Computed values

GGA-PBEsol run on hexagonal wurtzite GaN containing scandium on 33.3% of cation sites, arranged as whole columns along [0001], Ga32Sc16N48 supercell, zero stress, monodomain (remark: the same calculation in r2SCAN+rVV10 missed its lab check) finished: 33 component of the piezoelectric strain tensor d = 10.8 pm/V, 31 component of the piezoelectric strain tensor d = -4.3 pm/V, 15 component of the piezoelectric strain tensor d = -3.8 pm/V, piezoelectric strain coefficient d33,f of a laterally clamped film, along c = 6.50 pm/V
r2SCAN with semicore states run on amorphous mixed oxide of indium, gallium and zinc in the atomic proportions 1:1:2, O atom (bonded to 1 In, 1 Ga and 2 Zn at 1.95 to 2.48 Å), undefected host, quenched structure no. 6 (remark: such values missed their lab check; a learned potential made the glass) finished: ¹⁷O QCC (C_Q) = -4.05 MHz
scalar-relativistic r2SCAN run on pair of neutral Li and As atoms in vacuum, lowest-energy state found, separate α and β spatial orbitals finished: ⟨S²⟩(R = 0.1 Å) = 0.00, ⟨S²⟩(R = 0.125 Å) = 0.00, ⟨S²⟩(R = 0.15 Å) = 0.00, ⟨S²⟩(R = 0.2 Å) = 0.00, ⟨S²⟩(R = 0.25 Å) = 0.00, ⟨S²⟩(R = 0.3 Å) = 0.00
ωB97M-V//r2SCAN+rVV10 run on atomic O adsorbed on α-quartz SiO2(10-10) with 7.6 vicinal silanols per nm², 0.76 adsorbates per nm² (remark: the same calculation in r2SCAN+rVV10 missed its lab check; at best metastable, as a reacted form is lower in r2SCAN+rVV10; a bond of the surface opens) finished: binding energy to the surface (negative if bound) = -1.08 eV, E(adsorbate/surface) − E(surface) − ½E(O2) = 1.60 eV
r2SCAN+rVV10//rev-vdW-DF2 run on surface step BHOC(CH3)(CHC(CH3)(O))* → BOC(CH3)(CHC(CH3)(O))* + H* on the Ru(0001) surface (remark: not checked against measurements) finished: ΔE_rxn (species adsorbed separately) = 0.05 eV
harmonic transition-state theory on optB88-vdW//rev-vdW-DF2 run on reaction TiF* + H* → Ti* + HF* on Al-terminated γ-TiAl(110) (remark: the same calculation in rev-vdW-DF2 missed its lab check on barriers; the saddle is only one stage's, and another may be higher; DFT didn't follow the whole path) finished: base-10 logarithm of the per-site forward rate constant in s⁻¹ at 200 °C and unit coverages = -14.5, base-10 logarithm of the per-site forward rate constant in s⁻¹ at 300 °C and unit coverages = -9.6, base-10 logarithm of the per-site forward rate constant in s⁻¹ at 400 °C and unit coverages = -6.2, log10 of the reverse rate constant in s⁻¹ at 300 °C, per site at unit coverages = 12.3
r2SCAN+rVV10 run on free-standing rock-salt (Fm-3m) MgO(110) slab with 12 cation layers, adsorbate-free (remark: this method missed its lab check) finished: cation layer 1–2 spacing change vs. bulk (layer 1 at surface, avg. of both sides) = -13.3 %, cation layer 2–3 spacing change vs. bulk (layer 1 at surface, avg. of both sides) = 6.4 %, cation layer 3–4 spacing change vs. bulk (layer 1 at surface, avg. of both sides) = -2.3 %, cation layer 4–5 spacing change vs. bulk (layer 1 at surface, avg. of both sides) = 1.0 %, cation layer 5–6 spacing change vs. bulk (layer 1 at surface, avg. of both sides) = -0.4 %, cation layer 6–7 spacing change vs. bulk (layer 1 at surface, avg. of both sides) = 0.3 %
r2SCAN+rVV10//rev-vdW-DF2 run on *CHCN → *CH + *CN on the Si-terminated (111) facet of NiSi2 (remark: the same calculation in rev-vdW-DF2 missed its lab check) finished: Ea from the adsorbed reactant = 1.98 eV
r2SCAN with semicore states run on amorphous InGaZnO4 cooled from the melt at 3 K/ps, In atom (bonded to 6 O at 2.04 to 2.37 Å), undefected host, quenched structure no. 1 (remark: such values missed their lab check, which had only other elements; a learned potential made the glass; the sign means little, as η is near 1) finished: ¹¹⁵In quadrupole coupling C_Q (eQV_zz/h) = 167 MHz
PBEsol on r2SCAN+rVV10 geometries run on anatase (TiO2)_8 containing 1 substitutional Hf at Ti positions, stress-free P-42m crystal, ideal anatase frame, a no longer than b (remark: not checked against measurements) finished: mean Born dynamical charge of oxygen in the a direction = -3.19 e, bb component of the Born effective charge tensor averaged over O sites = -3.19 e, average Born effective charge of O along the c axis = -2.79 e
r²SCAN run on Hf0.5Zr0.5O2 in space group Pca2₁ (No. 29), (001) film, εxx = εyy = +3%, single SQS cell (Hf16Zr16O64) (remark: not checked against measurements) finished: a lattice parameter = 5.425 Å, b lattice parameter = 5.202 Å, c lattice parameter = 5.004 Å
LAK ΔSCF on r2SCAN geometries run on amorphous In-Ga oxide (In:Ga = 1:1), O atom (of a hydroxyl; neighbours Ga at 1.94 Å (which has 5 O), In at 2.18 Å (6 O), In at 2.54 Å (6 O); H at 1.022 Å; 1.02 Å from the defect) at interstitial H (charge +1; as a hydroxyl; nearest metals Ga at 2.4 Å, Ga at 2.5 Å, In at 2.5 Å, In at 2.6 Å and Ga at 3.1 Å) (remark: a learned potential made the glass; without the cell's charged background, about 0.2 eV higher per unit of positive charge) finished: O 1s binding energy relative to the average for oxygen in the defect-free film = 1.27 eV